Simulation summary

Formula & Case & Functional & Remark & Transition level above valence band of GaN (+3/+2) [eV] & Transition level below conduction band of GaN (+3/+2) [eV] & Transition level above valence band of amorphous Si3N4 (+3/+2) [eV] & Transition level below conduction band of amorphous Si3N4 (+3/+2) [eV] \\
\hline
V_N near the interfaces of Si$_{3}$N$_{4}$ on polar-terminated GaN & Si$_{3}$N$_{4}$/GaN interface #1 (Ga-polar, (0001)), 1.2 Å on the amorphous Si$_{3}$N$_{4}$ side, bonded to 1Ga+2Si & HSE06 & one site in one model; a metastable level; this method missed its lab check & 1.16 & 2.05 & 0.66 & 3.78 \\